crystal; space group; system; theory; remark; surface energy [J/m²]
Cd2SSe(100) surface; Pmmn; 7.8 Å thick film; LDA; doubtful: it includes the strain energy of another functional's geometry; 0.79
NdCo2As2(101) surface; I4/mmm; 7.4 Å thick film; GGA-PBEsol; -; 1.45
NiCu3Al(11-20) surface; R3m; 5.2 Å thick film; GGA-PBEsol; -; 1.76
Pd2Cu2Sn(010) surface; C2/m; 8.0 Å thick film; GGA-PBEsol; -; 1.46
AgSbSe(010) surface; Pnma; 4.3 Å thick film; GGA-PBEsol; -; 0.32
CaMgNi2In4(010) surface; Amm2; 6.3 Å thick film; r²SCAN; -; 1.04
PtAg(010) surface; Pmmn; 4.7 Å thick film; LDA; doubtful: it includes the strain energy of another functional's geometry; 1.75
V5Ir(010) surface; Cmmm; 18.7 Å thick film; PET-MAD-S 1.6 (machine-learned potential); -; 3.26